r2SCAN + spin-orbit coupling + Boltzmann transport with a constant mean free path gives the tin tantalum sulfide SnTaS$_{2}$ in No. 194 (after r2SCAN structural relaxation) (remark: not checked against measurements) a transverse orbital magnetoresistance Δρ/ρ (averaged over three axes, with field times mean free path at 100 T nm) of 1.1 %, a transverse orbital magnetoresistance Δρ/ρ (averaged over three axes, with field times mean free path at 1000 T nm) of 24 %, a longitudinal orbital magnetoresistance Δρ/ρ (averaged over three axes, with field times mean free path at 100 T nm) of 0.089 % and a longitudinal orbital magnetoresistance Δρ/ρ (averaged over three axes, with field times mean free path at 1000 T nm) of 1.0 %.

DD-PBE0 gives interstitial molecular O$_{2}$ in amorphous In-Ga-Zn-O with In:Ga:Zn of 2:1:3 (at a site beside a void where it rests at charge 0 as a triplet O2 molecule, with O bonded to Zn at 2.29 Å, and O bonded to In at 2.55 Å) (remark: a learned potential made the glass; not checked against measurements, and a related check on crystals missed; one site in one model; includes a lasting rearrangement of the glass) an effective correlation energy U of 0.02 eV.